Crystal; Symmetry; System; Method; Remark; Result; expt.
CoIr2In3; P-3m1; -; hybrid DFT (HSE06); -; calculated bandgap energy 0.00 eV; -
ScNi2; Fd-3m, no. 227; -; DFT (LDA); -; near-Fermi-level density of states (DOS, window half-width ≈ 0.2 eV) 0.723 states/eV per atom; -
InBNP; C2/m, no. 12; -; r2SCAN+rVV10; -; calculated lowest direct bandgap 1.593 eV; -
Li2ZnSn; F-43m, no. 216; -; DFT (r2SCAN); -; "longitudinal acoustic velocity (polycrystalline average) 4.319 km s⁻¹; transverse elastic wave velocity in the polycrystal 2.583 km s⁻¹; Debye temperature from elastic constants 331.4 K"; -
Hg2SnS2Te; I4/mmm, no. 139; under 4.5 GPa pressure; DFT (r2SCAN); -; "a-axis lattice constant 4.147 angstrom; c-axis lattice parameter 16.29 angstrom; density 8.434 g/cm3; average distance from each atom to its closest neighbor 2.640 angstrom; d_min(Sn–first shell) 2.712 angstrom; largest Sn–ligand distance in the first coordination shell 2.933 angstrom"; -
WHf2VO8; P2/m; on the lattice of WTi2VO8; DFT (PBEsol); -; "near-Fermi-level density of states (DOS, window half-width ≈ 0.4 eV) 0.453 states/eV per atom; DOS spin polarization near E_F 50.06 %; largest local spin magnetic moment μ_spin 1.445 μ_B"; -
Zr3GaN; Cmcm, no. 63; +2% uniaxial strain parallel to [001]; AM05; -; near-Fermi-level density of states (DOS, window half-width ≈ 0.2 eV) 0.593 states/eV per atom; -
Mn3Ge; P63/mmc, no. 194; +0.8% uniaxial strain parallel to [1-100]; PBEsol+DMFT; -; calculated bandgap energy 0.00 eV; unstrained Mn3Ge (phase not stated): band gap = 0 eV (a metal, no gap)
Zr2CoNi; Amm2; -3% uniaxial strain along [001]; vdW-DF3-opt1; -; "near-Fermi-level density of states (DOS, window half-width ≈ 0.2 eV) 0.835 states/eV per atom; average Fermi velocity 3.118 10⁵ m/s"; -
NaAc2FeSe6; Fm-3m, no. 225; -; DFT (PBEsol); doubtful; DOS spin polarization near E_F -46.05 %; -
HfInSe2; R-3m, no. 166; -; SCAN; -; "near-Fermi-level density of states (DOS, window half-width ≈ 0.2 eV) 0.420 states/eV per atom; average Fermi velocity 6.133 10⁵ m/s"; -
LiAg4Zn4; I4/mmm; -; MACE-MPA-0 (machine-learned potential); without LO-TO splitting; highest Γ-point phonon frequency 357 cm-1; -
TaMnCo2; P4/mmm; spins 120° spiral; DFT (LDA); -; average volume per atom 11.5 Å3/atom; -
hexagonal palladium silicide; -; uniaxially strained by +1.5% along [11-20], zero transverse strain; LAK; -; near-Fermi-level density of states (DOS, window half-width ≈ 0.2 eV) 0.203 states/eV per atom; -
In4GeBi2Te; I-42m, no. 121; at the lattice parameters of In4GeSb2Te; DFT (PBEsol); -; K_0 48 GPa; -
Y3Ru2In; P4/mmm, no. 123; -; PET-MAD-S 1.6 (machine-learned potential); -; average volume per atom 21.7 Å3/atom; -
α-O; C2/m; -1.5% biaxial strain in the (100) plane; DFT (LDA); -; average volume per atom 14.9 Å3/atom; -
willemite-II silicon nitride; I-43d, no. 220; +0.5% (001) biaxial strain; DFT (PBEsol); doubtful; directional harmonic mean hole mass ⟨1/m_h*⟩⁻¹ 1.320 mₑ; -
ordered In0.4Ga0.6N; Cm, no. 8; -; PET-OMat-S (machine-learned potential); without LO-TO splitting; highest Γ-point phonon frequency 628 cm-1; -
ordered Cd0.5Zn0.5Te0.25S0.75; Cm, no. 8; -; GLLB-SC; -; average electron effective mass 0.15 mₑ; -
CH7N7O4; Pc, no. 7; -; r2SCAN+D4; doubtful; directional harmonic mean hole mass ⟨1/m_h*⟩⁻¹ 4.759 mₑ; -
Mn5Co3B8; Cm, no. 8; -; DFT (PBEsol); -; magnetic moment 0.58 μ_B/atom; -
double perovskite Cs2KBiBr6; -; -; BEEF-vdW; doubtful; directional harmonic mean hole mass ⟨1/m_h*⟩⁻¹ 2.542 mₑ; -
In2PbCl2Br2; C2/m, no. 12; +1.2% (001) biaxial strain; DD-r2SCANH; -; calculated bandgap energy 2.85 eV; -